{"formula": "LaNbO6Te", "sg": "No. 2", "xc": "r2SCAN", "net magnetization [μB/atom]": 0.0}